{"formula": "Al10Gd6Mg3O48Si6Y6", "sg": "R-3, rhombohedral", "xc": "r²SCAN", "enthalpy of formation [eV per atom]": -3.44}
{"formula": "RhIrGe2", "sg": "Pmn21", "xc": "DFT-LDA", "enthalpy of formation [eV per atom]": -0.47}
{"formula": "CsLa5Ni12Ge12", "sg": "P4/mmm", "xc": "r²SCAN", "enthalpy of formation [eV per atom]": -0.56}
{"formula": "AlF7Ga2", "sg": "Cmcm, orthorhombic", "xc": "r2SCAN+rVV10", "enthalpy of formation [eV per atom]": -2.90}
{"formula": "AsGeInO6", "sg": "P312, trigonal", "xc": "HSE", "enthalpy of formation [eV per atom]": -1.55}
{"formula": "Al3MnPt4", "sg": "I4/mmm, tetragonal", "xc": "r²SCAN", "enthalpy of formation [eV per atom]": -0.94}
{"formula": "SbTiZn", "sg": "P4/nmm, tetragonal", "xc": "r²SCAN", "enthalpy of formation [eV per atom]": -0.17}
{"formula": "Ag2AlS4Tl", "sg": "I-4, tetragonal", "xc": "r2SCAN+rVV10", "enthalpy of formation [eV per atom]": -0.55}
{"formula": "CaGd3Tb4N8", "sg": "I4/mmm", "xc": "r²SCAN", "enthalpy of formation [eV per atom]": -1.71}
{"formula": "C2Nb3Se2", "sg": "P6_3mc, hexagonal", "xc": "r2SCAN+rVV10", "enthalpy of formation [eV per atom]": -0.79}
{"formula": "Ga2O3", "sg": "C2/c, monoclinic", "xc": "HSE", "enthalpy of formation [eV per atom]": -1.92, "lab value": "Ga2O3 (β, monoclinic, C2/m): formation enthalpy = -1089.1 kJ/mol"}
{"formula": "CaLaSiPS6", "sg": "R3", "xc": "r²SCAN", "enthalpy of formation [eV per atom]": -1.35}
{"formula": "LaTiF7", "sg": "P21", "xc": "r²SCAN", "enthalpy of formation [eV per atom]": -4.04}
{"formula": "AuN2Ti3", "sg": "P6_3/mmc, hexagonal", "xc": "r²SCAN", "enthalpy of formation [eV per atom]": -1.46}
{"formula": "B4CsNO2Sc4", "sg": "R3m, rhombohedral", "xc": "r²SCAN", "enthalpy of formation [eV per atom]": -1.69}
{"formula": "CsGeSe2", "sg": "C2/m", "xc": "r2SCAN+rVV10", "enthalpy of formation [eV per atom]": -0.84}
{"formula": "MgMn4N5", "sg": "I4/m, tetragonal", "xc": "r²SCAN", "enthalpy of formation [eV per atom]": -0.68}
{"formula": "F2NTa", "sg": "Pnma, orthorhombic", "xc": "r2SCAN+rVV10", "enthalpy of formation [eV per atom]": -2.53}
{"formula": "CHfZr", "sg": "P3m1, trigonal", "xc": "r²SCAN", "enthalpy of formation [eV per atom]": -0.70}
{"formula": "B6ErHoTa", "sg": "P-6m2, hexagonal", "xc": "r2SCAN+rVV10", "enthalpy of formation [eV per atom]": -0.81}
{"formula": "Ac2SeTe", "sg": "Fd-3m, cubic", "xc": "r2SCAN+rVV10", "enthalpy of formation [eV per atom]": -1.97}
{"formula": "Ga4N5Sc", "sg": "R3m, rhombohedral", "xc": "r²SCAN", "enthalpy of formation [eV per atom]": -0.85}
{"formula": "CaCuS3Sb", "sg": "Pmn2_1, orthorhombic", "xc": "r2SCAN+rVV10", "enthalpy of formation [eV per atom]": -1.00}
{"formula": "BiMg2NaTe5Zn", "sg": "R3m, rhombohedral", "xc": "rev-vdW-DF2", "enthalpy of formation [eV per atom]": -0.61}
{"formula": "Li2N4SiW", "sg": "I-42m, tetragonal", "xc": "r2SCAN+rVV10", "enthalpy of formation [eV per atom]": -0.89}
{"formula": "Cd2Hf3O8", "sg": "C2/m, monoclinic", "xc": "r²SCAN", "enthalpy of formation [eV per atom]": -2.92}
{"formula": "Cr2MnC2", "sg": "Pnma", "xc": "r²SCAN", "enthalpy of formation [eV per atom]": -0.02}
{"formula": "Cr7CuO48Sr16W8", "sg": "P-1, triclinic", "xc": "r2SCAN+U", "enthalpy of formation [eV per atom]": -2.76}
{"formula": "Sr2ScNbO6", "sg": "P21/c", "xc": "r²SCAN", "enthalpy of formation [eV per atom]": -3.43}
{"formula": "Ge3SiV4Zr4", "sg": "Pmmn, orthorhombic", "xc": "r²SCAN", "enthalpy of formation [eV per atom]": -0.77}
{"formula": "Ag14Br18ILi3", "sg": "Cm, monoclinic", "xc": "r2SCAN+D4", "enthalpy of formation [eV per atom]": -0.56}
{"formula": "CuGaMg30N32Ti8", "sg": "P1, triclinic", "xc": "r2SCANh", "enthalpy of formation [eV per atom]": -1.14}